Calculations on a surface As atom (bonded to H and 3 Ga; 0.6 Å below the adsorbate-free surface's top heavy atom) beside the adsorbed product of the step N2H4 → NHNH2* + H* (N2H4 dissociates at a bond to H) on bare GaAs(110) (coverage 0.74 per nm²) with r2SCAN+rVV10 (remark: the product may have lower forms) yield a r(As-H) of 1.51 Å, a smallest bonded As–Ga distance of 2.37 Å and a maximum bond distance r_max(As–Ga) of 2.43 Å.